Computed values

bare Ru(0001), O atom (bonded to C and Si) of intact adsorbed (3-aminopropyl)triethoxysilane, coverage 0.63 per nm² by r2SCAN ΔSCF on r2SCAN+rVV10 geometries (remark: its lab check passed, but had no case like this; the hole is probably overscreened in this small cell; a charge-transfer final state, so the main line may lie higher) -> O 1s core-level binding energy (CLBE, Fermi-level reference, aligned to one measured peak) 533.36 eV
Ge (No. 227), undissociated screw dislocation with interstitial Na at its core,, Burgers vector 1/2⟨110⟩, line along ⟨110⟩, core structure: glide set, reconstructed with a double period, one defect per 16.1 Å of line by HSE06 on r2SCAN geometries (remark: the same calculation in r2SCAN missed its lab check in Si; the clean core has a lower form, which was corrected for; an electronic state is unsure) -> Eb to the dislocation (q = +1, Eb > 0 attractive) 1.10 eV